First-principles data

PBE0-D3(BJ)/SMD//B3LYP-D4 with no outer waters gives the aqueous conversion of [Mn(C3H4N2)2(H2O)4]²⁺ (octahedral, sextet, ligand bound by 2 ring N, protonated at ring N ×2) to [Mn(C3H4N2)2(H2O)5]²⁺ (pentagonal bipyramidal, sextet, ligand bound by 2 ring N, protonated at ring N ×2) (balanced by liquid water; ligand, in any protonation state: imidazole) (remark: not checked against measurements) a change in standard Gibbs free energy at 25 °C of 24.4 kJ mol⁻¹. r2SCAN-D4/SMD//B3LYP-D4 with no outer waters predicts that the aqueous conversion of [In(C3H4N2)2(OH)(H2O)3]²⁺ (octahedral, singlet, ligand bound by 2 ring N, protonated at ring N ×2) to [In(C3H4N2)2(OH)(H2O)4]²⁺ (pentagonal bipyramidal, singlet, ligand bound by 2 ring N, protonated at ring N ×2) (balanced by liquid water; ligand, in any protonation state: pyrazole) (remark: not checked against measurements) has a change in standard Gibbs free energy at 25 °C of 16.7 kJ mol⁻¹.